{"compound": "monoclinic gallium(III) oxide", "system": "calcium on the gallium site, charge 0, spin 1/2, on the Ga site with 6 O at a mean 2.00 Å, about C1 symmetry, nucleus: Ga with 6 O at 1.94 to 2.07 Å, 2.07 Å from the atom with the most spin", "method": "DD-PBE0 on HSE06 geometries", "remark": "the isotropic part lacks core polarization", "isotropic hf interaction constant a of ⁶⁹Ga [MHz]": -43.5, "⁶⁹Ga anisotropic hyperfine parameter b (A∥ = a + 2b) [MHz]": -0.50}
{"compound": "gaseous Fe(acac)3⁺", "system": "triplet, cation of: tris(acetylacetonato)iron", "method": "ωB97X-D3(BJ)", "remark": "a ground state's spin is unsure", "E_ZPE [eV]": 9.362}
{"compound": "acidic Si–C hydrolysis (cluster: Si(OH)3-CH3, model for: low-k SiCOH, etchant: aq. H3O⁺)", "system": "no extra explicit waters, [etchant] = 1 mol/L, direct path with no adduct formed", "method": "PBE0-D3(BJ)/SMD//B3LYP-D4", "remark": "this method missed its lab check; a structure keeps a stray imaginary mode; with so few waters the barrier may be far off", "Gibbs free energy barrier at 25 °C (largest rise from the reactants or any preceding minimum) [kJ mol⁻¹]": 127.0, "log₁₀(k_TST/s⁻¹) per bond (25 °C, [etchant] = 1 M)": -9.5}
{"compound": "the aqueous cleavage of the Sn-O bond of Sn(OH)-OSnOH (a cluster model of SnO) by H2O2 (keeping its O-O bond)", "system": "3 further explicit waters, etchant at 1 mol/L, a path on which the metal first binds the new group", "method": "LC-ωPBE-D3(BJ)/SMD//B3LYP-D4", "remark": "this method missed its lab check; in ωB97M-V/SMD it lies below a neighboring minimum, so is no barrier from that side; includes the metal's uptake of water; the metal may hold too few waters; forms with a further bridge, which can be much lower, were left out", "free energy of the Sn–O bond-forming/H-transfer transition state TS2 at 25 °C relative to the reactants at infinite separation [kJ mol⁻¹]": -73.6}
{"compound": "a-InZnO (In:Zn = 2:1)", "system": "In atom (bonded to 5 O at 2.04 to 2.19 Å), pristine, quenched model 3", "method": "r²SCAN with semicore states", "remark": "such values missed their lab check, which had only other elements; a learned potential made the glass", "¹¹⁵In quadrupolar coupling constant C_Q [MHz]": 355}
{"compound": "reaction Si2H6* → 2 SiH3* on Si-terminated IrSi(011) (axes b < a < c) precovered with 5.1 F per nm²", "system": "supercell area of 1.57 nm²", "method": "harmonic transition-state theory on optB88-vdW//rev-vdW-DF2", "remark": "the same calculation in rev-vdW-DF2 missed its lab check on clean surfaces' barriers; only an estimate, as no saddle converged; further bonds break past the saddle", "log10 k_b (s⁻¹ per site, unit coverages) at 300 °C": -11.5}
{"compound": "HfO2", "space_group": "P42/nmc", "system": "Co on Hf's site", "method": "HSE06 hybrid DFT", "remark": "less sure for a partly filled d or f shell; the host's gap may be too narrow; this method missed its lab check", "(+5/-1) thermodynamic transition level above the valence band edge [eV]": 1.56, "(+5/-1) thermodynamic transition level below the conduction band edge [eV]": 4.78, "(-1/-2) thermodynamic transition level above the valence band edge [eV]": 2.10, "(-1/-2) thermodynamic transition level below the conduction band edge [eV]": 4.24, "(-2/-4) thermodynamic transition level above the valence band edge [eV]": 5.53, "(-2/-4) thermodynamic transition level below the conduction band edge [eV]": 0.81}
{"compound": "added Ru atom in a-ZnSnO3", "system": "net charge +4, mean of per-cell minimum-energy sites", "method": "r2SCAN meta-GGA", "remark": "this method missed its lab check; a learned potential made the glass; charge or spin leaves the guest in some cells", "distance from Ru to its nearest neighbor [Å]": 1.87}
{"compound": "WO3 in the amorphous state", "system": "reaction W-O + H2O → W-OH + H-O of one molecule with one W-O bond, representative W–O bond, 1.69 Å long, attacked W 5-coordinated by O, leaving O 1-coordinated by W", "method": "r²SCAN+rVV10", "remark": "a learned potential made the glass; its cells are open ones, with large voids; the attacked bond doesn't fully break", "ZPE correction to the TS energy (relative to the gas-phase molecule and the empty glass) [eV]": -0.01, "zero-point energy correction to the reaction energy (relative to the free gas and the empty glass) [eV]": 0.09}
{"compound": "the gas-phase protolysis IrCl(CO)3 + HN(CH3)2 → Ir(N(CH3)2)(CO)3 + HCl", "method": "collision-limit rate theory on PBE0-D3(BJ)//ωB97X-D3(BJ)", "remark": "the same calculation in ωB97M-V missed its lab check on rates; no saddle was found, and the real rate may be far lower", "log10 of an upper limit on the rate constant (cm³ molecule⁻¹ s⁻¹) at 100 °C in the high-pressure limit": -23.4, "log10 of an upper limit on the rate constant (cm³ molecule⁻¹ s⁻¹) at 200 °C in the high-pressure limit": -20.8, "log10 of an upper limit on the rate constant (cm³ molecule⁻¹ s⁻¹) at 300 °C in the high-pressure limit": -19.0, "log10 of an upper limit on the rate constant (cm³ molecule⁻¹ s⁻¹) at 400 °C in the high-pressure limit": -17.7}
{"compound": "rutile tin dioxide", "space_group": "P4_2/mnm, tetragonal", "system": "nitrogen on the oxygen site neighboring antimony on the tin site, lowest formation energy configuration for each q", "method": "HSE06 hybrid DFT", "remark": "the supercell may bias an open shell's anisotropy; not checked against measurements", "slope of defect formation energy vs. (001) biaxial tensile strain, charge state +1, Fermi level at VBM [meV/%]": 4, "strain derivative of the defect formation energy under uniaxial tension along [100], charge state +1, Fermi level at the VBM [meV/%]": 1}
{"compound": "the aqueous cleavage of the Si-C bond of Si(OH)2F-CH3 (a cluster model of a low-k organosilicate) by NH2O⁻", "system": "3 further explicit waters, etchant at 1 mol/L, associative path", "method": "PBE0-D3(BJ)/SMD//B3LYP-D4", "remark": "this method missed its lab check", "complexation free energy at 25 °C (reactant complex minus separated reactants) [kJ mol⁻¹]": -31.9, "Gibbs free energy change at 25 °C from the separated reactants to transition state 1 (Si-O bond-forming step) [kJ mol⁻¹]": 14.3, "G(first intermediate, adduct) − G(separated reactants) at 25 °C [kJ mol⁻¹]": -6.2, "free energy of the Si–O bond-forming/H-transfer transition state TS2 at 25 °C relative to the reactants at infinite separation [kJ mol⁻¹]": 76.5, "Gibbs energy ΔG of the 2nd intermediate (addition complex) relative to the infinitely separated reactants at 25 °C [kJ mol⁻¹]": 65.4, "free energy of transition state 3 relative to the isolated reactants, Si-C rupture and H transfer, 25 °C [kJ mol⁻¹]": 118.7}
{"compound": "Hf0.25Zr0.75O2 with the monoclinic P21/c structure, Ba acceptors on 3.12% of the cation sublattice, O-site vacancies (1.56%) providing charge compensation", "system": "cell and ions relaxed to zero stress, single Zr24Hf7BaO63 SQS cell", "method": "r²SCAN+rVV10", "remark": "not checked against measurements", "computed energy band gap (counting any defect levels) [eV]": 4.23}
{"compound": "a-InZnO (In:Zn = 1:2)", "system": "O atom (bonded to 1 In and 3 Zn; 3.97 Å from the defect) at interstitial H (charge +1; as a hydroxyl; nearest metals Zn at 2.4 Å, Zn at 2.5 Å, Zn at 2.6 Å, In at 2.7 Å and Zn at 3.0 Å)", "method": "LAK on r²SCAN geometries", "remark": "such values missed their lab check; a learned potential made the glass", "C_Q(¹⁷O) [MHz]": 2.63}
{"compound": "(111) surface of germanium with one H atop every top-layer Ge atom", "system": "etch step (*Ge)3Ge(NH2) + HCl(g) → (*Ge)2GeCl(NH2) + *GeH (HCl breaking the Ge-Ge back bond), 1.25 nm² supercell", "method": "r²SCAN+rVV10", "remark": "not checked against measurements; a proton is already shared or passed in the adsorbed state", "adsorption energy of the reactant in the initial state, negative when bound [eV]": -0.70}
{"compound": "surface reaction CH3C(CH2)(CH3)N_ads → CH3C(CH2)CH3_ads + N_ads on Mo(110) with 23.2 × 10¹⁴ cm⁻² of preadsorbed B", "system": "supercell area of 1.12 nm²", "method": "harmonic transition-state theory on rev-vdW-DF2", "remark": "this method missed its lab check on clean surfaces' barriers", "base-10 logarithm of the forward reaction rate constant in s⁻¹ at 200 °C": 2.5, "base-10 logarithm of the forward reaction rate constant in s⁻¹ at 300 °C": 4.5, "base-10 logarithm of the forward reaction rate constant in s⁻¹ at 400 °C": 5.9, "log10 k_b (s⁻¹ per site, unit coverages) at 300 °C": 1.3}
{"compound": "quartz (silica)", "space_group": "P3_221, trigonal", "system": "gallium on the silicon site neighboring magnesium on the silicon site, lowest formation energy configuration for each q", "method": "HSE06 hybrid DFT", "remark": "the pair may not be bound; not checked against measurements", "defect relaxation volume in charge state -2 at E_F = E_VBM [Å³]": 24.7, "relaxation volume in charge state -2 with the Fermi level at the conduction band minimum [Å³]": -8.9}
{"compound": "a-GaZnO (Ga:Zn = 1:1)", "system": "O atom (bonded to 2 Ga and 1 Zn; 3.94 Å from the defect) at an O vacancy (charge +2; the missing O was bonded to 2 Ga and 2 Zn; nearest metals Ga at 2.2 Å, Zn at 2.4 Å, Zn at 2.5 Å, Ga at 2.6 Å and Ga at 3.2 Å)", "method": "r2SCAN meta-GGA", "remark": "not checked against measurements; a learned potential made the glass; without the cell's charged background, about 0.2 eV higher per unit of positive charge; with the core hole its sign may differ", "initial-state ΔBE(O 1s) vs. the O mean in the defect-free film [eV]": 0.30, "initial-state oxygen 1s core-electron binding energy minus that of the same atom without the defect [eV]": 0.37}
{"compound": "clean diamond(001)-2×1", "system": "neutral Sn atom on C's site, 1.01 nm² cell", "method": "rev-vdW-DF2//r²SCAN+rVV10", "remark": "r2SCAN+rVV10 missed its lab check; includes a rearrangement of the surface; its electronic state is in doubt", "segregation energy to the 3rd atomic layer from the 9th, between the dimer rows (negative = energetically favored) [eV]": -4.23, "E(layer 3, under a dimer row) − E(layer 9) [eV]": -2.90, "E(layer 4, between dimer rows) − E(layer 9) [eV]": -3.05, "segregation energy from layer 9 to layer 4 (beneath a dimer row), negative if favorable [eV]": 2.16, "ΔE(9→6), negative when favorable [eV]": -0.19}
{"compound": "a-InGaO (In:Ga = 1:2)", "system": "Ga atom (bonded to 4 O; to 5 O without the defect; 2.37 Å from the defect) at an O vacancy holding two H (charge 0; as two H on metals; the missing O was bonded to 3 Ga; nearest metals Ga at 1.9 Å, Ga at 2.3 Å, Ga at 2.4 Å, Ga at 2.9 Å and Ga at 3.0 Å)", "method": "r2SCAN meta-GGA", "remark": "such values missed their lab check; a learned potential made the glass", "⁷¹Ga quadrupole coupling C_Q (eQV_zz/h) [MHz]": 30.1, "EFG asymmetry parameter η": 0.39}
{"compound": "W on Si's site near the interface of Si4O5N2 on Si(001)", "system": "1.4 Å into the amorphous Si4O5N2 from interface 2, at a site bonded to 1 N + 3 O", "method": "HSE06 hybrid DFT", "remark": "one site in one model; one charge is only metastable; includes a wider rearrangement of the stack; this method missed its lab check; includes rebonding", "optical (vertical) transition level ε_opt(+2→+1) above the valence band edge of Si [eV]": 0.09, "E(q = +1, geometry of q = +2) − E(q = +1, relaxed geometry) [eV]": 0.74, "ΔQ = (Σ m_i ΔR_i²)^½ between charge states +2 and +1 [amu^½ Å]": 11.7}
{"compound": "Sr-Si co-doped h-BN-like AlN (4.17% Sr, 4.17% Si of cation sites), constrained to be planar", "system": "cell and ions relaxed to zero stress, single Al44Sr2Si2N48 SQS cell", "method": "r²SCAN+rVV10", "average Bader charge of Al [e]": 2.52, "average Bader charge of Sr [e]": 1.35, "average Bader charge of Si [e]": 3.12, "average Bader charge of N [e]": -2.50}
{"compound": "gaseous Rh(acac)(cod)", "system": "name: (acetylacetonato)(1,5-cyclooctadiene)rhodium", "method": "G0W0@ωB97X-D3(BJ)//ωB97X-D3(BJ)", "remark": "not checked against measurements", "BE of occupied level 7 (levels counted from the highest, degeneracies grouped) [eV]": 10.4, "BE of occupied level 8 (levels counted from the highest, degeneracies grouped) [eV]": 11.0, "BE of occupied level 9 (levels counted from the highest, degeneracies grouped) [eV]": 11.1, "BE of occupied level 10 (levels counted from the highest, degeneracies grouped) [eV]": 11.4, "BE of occupied level 11 (levels counted from the highest, degeneracies grouped) [eV]": 12.1, "BE of occupied level 12 (levels counted from the highest, degeneracies grouped) [eV]": 12.2}
{"compound": "Zn segregated at the Σ9 (221)[1-10] symmetric tilt grain boundary in fcc Rh", "system": "one impurity atom per 0.87 nm²", "method": "r2SCAN meta-GGA", "remark": "only its sign was checked against measurements; the host has moments that may be an artifact", "Rice-Wang change in work of separation per solute atom, solute at its most stable site on either fracture surface (negative if embrittling) [eV]": -0.69, "change in work of separation per unit area (solute at its most stable site on either fracture surface) [J/m²]": -0.13}
{"compound": "hexagonal titanium silicon carbide", "space_group": "P6_3/mmc, hexagonal", "system": "O bound to the Ti vacancy, O–vacancy complex on the most favourable inequivalent Ti site, 3-fold Ti coordination, with one Si displaced from its own site into an Ti site, with vacancy formation, O drawn from H2O giving off H2, Ti reservoir the pure element", "method": "RPBE on rescaled r²SCAN geometries", "remark": "not checked against measurements", "solution energy without ZPE correction [eV]": 3.55, "E_sol incl. r2SCAN ZPE [eV]": 3.34}
{"compound": "the aqueous cleavage of the Si-C bond of Si(CH3)(OH)2-CH3 (a cluster model of a low-k organosilicate) by acid hydrolysis with H3O⁺", "system": "3 further explicit waters, etchant at 1 mol/L, dissociative path", "method": "B3LYP-D4/C-PCM", "remark": "this method missed its lab check; probably too high, as the hydronium must stay beside the bond", "ΔG at 25 °C from the lower to the upper of the two points defining the ωB97M-V barrier [kJ mol⁻¹]": 157.9}
{"compound": "rupture of the Si-O bond of SiF2-O in cyclic SiF2O(SiH2O)3 by H3PO4 in water, SiF2O(SiH2O)3 serving as a cluster model of SiO2", "system": "3 additional explicit H₂O, etchant at 1 mol L⁻¹, associative reaction path", "method": "LC-ωPBE-D3(BJ)/SMD//B3LYP-D4", "remark": "this method missed its lab check; the change with temperature is unreliable", "log₁₀(k_TST/s⁻¹) per bond (80 °C, [etchant] = 1 M)": 2.4, "log₁₀(k_TST/s⁻¹) per bond (160 °C, [etchant] = 1 M)": 2.3}
{"compound": "cubic scandium trialuminide", "space_group": "Pm-3m, cubic", "system": "Nb randomly substituted for Sc, 5.8 defects per 100 lattice sites, i.e. 23% of the Sc sublattice, static lattice, directionally averaged", "method": "LDA + Kubo-Greenwood on PBEsol geometries", "residual (zero-temperature) resistivity [μΩ cm]": 28.0, "residual resistivity per unit defect concentration [μΩ cm per % of sites]": 4.9}
{"compound": "GeO2/Ge(001)", "system": "Ge atom (bonded to 1 H at 1.51 Å and 3 O at 1.73 to 1.77 Å; 3.7 Å into the amorphous GeO2 from the interface) in a stack", "method": "r²SCAN ΔSCF on HSE06 geometries", "remark": "atoms' shifts narrowly missed their lab check; one small model of the interface; includes this model's interface dipole", "Ge 2p binding energy shift relative to the average inside the Ge layer [eV]": 1.93}
{"compound": "O vacancy near the amorphous Al2O3/amorphous SiO2 interface", "system": "6.1 Å into the amorphous SiO2 from interface 1, total charge 0, reaction: among the atoms of Si-Si + HF, a step that breaks F-H and forms Si-H and Si-F", "method": "r²SCAN + harmonic transition-state theory", "remark": "one path at one site in one model; a more direct path may be much lower; may include a change elsewhere in the stack; only H's modes are counted, with one too many at the saddle; no tunnelling; not checked against measurements", "hydrogen/deuterium rate ratio of the back reaction at 125 °C": 1.1, "hydrogen/deuterium rate ratio of the back reaction at 400 °C": 1.1}
{"compound": "an extra Zr atom in amorphous W39Si23N38", "system": "relaxed from the largest voids, mean over sites", "method": "r2SCAN meta-GGA", "remark": "not checked against measurements; a learned potential made the glass; the glass settled further at some sites", "dissolution energy relative to bulk Zr [eV]": -2.04}
{"compound": "Si(SiH3)F2-H + H3O⁺ (aq), acid hydrolysis of the Si-H bond (Si cluster)", "system": "3 additional explicit H₂O, etchant at 1 mol L⁻¹, associative reaction path", "method": "PBE0-D3(BJ)/SMD//B3LYP-D4", "remark": "this method missed its lab check; probably too high, as the hydronium must stay beside the bond", "complexation free energy at 25 °C (reactant complex minus separated reactants) [kJ mol⁻¹]": 34.0, "G(first intermediate, adduct) − G(separated reactants) at 25 °C [kJ mol⁻¹]": 52.0, "Gibbs energy ΔG of the 2nd intermediate (addition complex) relative to the infinitely separated reactants at 25 °C [kJ mol⁻¹]": 70.3, "relative Gibbs energy of transition state 3 (separated reactants = 0), Si–H bond cleavage and H transfer, 25 °C [kJ mol⁻¹]": 90.8, "G_rel of the product complex (25 °C, reference: infinitely separated reactants) [kJ mol⁻¹]": -46.6}